Simulation summary

[r²SCAN] Ag6InGa12 (R-3m): mean Bader basin volume V_Bader of Ag = 19.5 Å³, mean Bader basin volume V_Bader of In = 25.1 Å³, mean Bader basin volume V_Bader of Ga = 18.0 Å³
[r²SCAN] YRh6Ga5 (No. 65): ρ × λ (worst axis) = 26.7 ×10⁻¹⁶ Ω m²